YAG (Al$_5$Y$_3$O$_{12}$), Cr$_{Y}$, Δμ$_i$ = 0 for all elements, relative to the elemental phases
functional: r2SCAN with HSE06 band edges
remark: not checked against measurements
energy of defect formation with the Fermi level at the gap centre: 5.66 eV
defect charge state q (E$_F$ at midgap): 0.00 e

wurtzite-structured Al$_{0.67}$Sc$_{0.33}$N(0001) thin film with ruthenium (0001) top and bottom electrodes shorted together, 8 cation planes thick, ordered alloy with zigzag chains of the rarer cation, hcp Ru strained to fit the film, abrupt single-domain model, with 1/3 N added for each outermost cation at its top interface, polarized away from the top interface
functional: r2SCAN+rVV10
remark: not checked against measurements; includes any change in the interface's reconstruction
energy change on adding nitrogen to the stoichiometric interface from N$_2$ at 0 K, no correction applied: 0.79 eV per N added

GaN, Zn$_{Ga}$–Be$_{Ga}$, total spin moment of 0 μB in the 0 charge state and 1 μB in the -1 charge state
functional: HSE06
remark: one charge is never the lowest (negative U); one vibration describes it poorly; from an extrapolated curve; such values missed their lab check
S$_{HR}$ in charge state 0, from the geometry of charge state -1: 13
S$_{HR}$ in charge state -1, from the geometry of charge state 0: 67

the aqueous cleavage of the Si-O bond of Si(OSiH3)F2-OSiH3 (a cluster model of SiO2) by HF2⁻, 4 further explicit waters, etchant at 1 mol/L, associative path
functional: r2SCAN-D4/SMD//B3LYP-D4
remark: this method missed its lab check; the change with temperature is unreliable; rough, as its top isn't a saddle
log10(k$_{Eyring}$/s⁻¹) per bond at 80 °C with 1 mol/L etchant: 8.1

individual N atom on the (110) surface of Al
functional: RPBE
remark: not checked against measurements
E$_{ad}$, free-atom reference (negative for exothermic adsorption): -5.862 eV

bare anatase TiO2(101), F atom (bonded to Mo, and to Ti of the surface; one of 2 alike) of intact adsorbed MoF6, coverage 0.86 per nm²
functional: r2SCAN on r2SCAN+rVV10 geometries
remark: at best metastable, as a reacted form is lower
Bader atomic charge q(F) in the electronic ground state: -0.65 e
F Bader charge (core-hole state, incl. hole charge): 0.00 e
gain in QTAIM electron population of the adsorbate due to the core hole (exaggerates the charge transfer): 0.21

bare wurtzite ZnO(10$\bar{1}$0), ordered monolayer of the carboxylic acid C13H26O2 (R-COOH → RCOO* + H*, R = dodecyl, H* on a surface anion), areal density 3.98 nm⁻², 2-molecule supercell
functional: rev-vdW-DF2
remark: this kind of calculation missed its lab check; such tilts were far too large
avg. tail tilt vs. surface normal: 46.5 °

alpha-Al2O3 (space group R-3c), Ga on Al's site next to a vacancy of Al, charge -2, spin 1/2, about C1 symmetry, nucleus: Al with 6 O at 1.86 to 1.94 Å, 1.89 Å from the atom with the most spin
functional: PBEsol on HSE06 geometries
remark: the isotropic part lacks core polarization
isotropic ²⁷Al HFCC: -15.4 MHz
b(²⁷Al) = (A$_∥$ − A$_{iso}$)/2: 0.74 MHz

SrTiO$_3$ with an amorphous structure, reaction Ti-O + NH3 → Ti-NH2 + H-O of one molecule with one Ti-O bond, attack on Ti in one TiO5 unit, breaking a representative 1.83 Å bond to O with 2 Ti and 2 Sr neighbors at 90°, 94° and 129° to that bond
functional: rev-vdW-DF2 on r2SCAN+rVV10 geometries
remark: barely checked against measurements; a learned potential made the glass; other bonds change too; probably about 0.2 eV too low, to judge by coupled cluster on molecules; the search is unsure in glasses with a metal; the attacked bond doesn't fully break
saddle-point energy (isolated molecule + pristine glass taken as zero): 1.87 eV

wurtzite GaN alloyed with Li and Ti at 8.33% and 16.7% of the cation sites, respectively, zero stress, one Ga$_{36}$Ti$_8$Li$_4$N$_{48}$ special quasirandom structure (SQS)
functional: r2SCAN+rVV10
remark: not checked against measurements
static dielectric tensor component ε$_{11}$ = ε$_{22}$ at constant strain (3 ∥ c): 11.03
static relative permittivity ε$_r$ along c at constant strain: 12.47

t-Hf$_{0.5}$Zr$_{0.5}$O$_2$ (101) slab in vacuum (P42/nmc, 5 cation layers), indexed with a = 3.6 Å, b = 3.6 Å, c = 5.2 Å, alternating Hf/Zr layers, no adsorbates
functional: one-shot HSE06 on r2SCAN+rVV10 orbitals and geometries
remark: not checked against measurements; it may have no barrier to the lower form; only metastable
surface energy per unit area (mean of both faces): 1.18 J m-2
energy with respect to the bulk monoclinic (P21/c) phase: 457.9 meV per cation

transition state in the aqueous cleavage of the Ge-H bond of Ge(GeH3)(SiH3)2-H (a cluster model of SiGe) by water, 3 further explicit waters, in pure water, direct path with no adduct; at this point: Ge-O forms, Ge-H breaks and H transfer
functional: ωB97M-V/SMD//B3LYP-D4
Wiberg bond order (WBO) of the germanium–hydrogen bond to the leaving group: 0.50
IAO partial charge of the central Ge: 0.19 e
leaving H atom charge (IAO): -0.30 e
Wiberg bond order of the Ge–O bond being formed: 0.37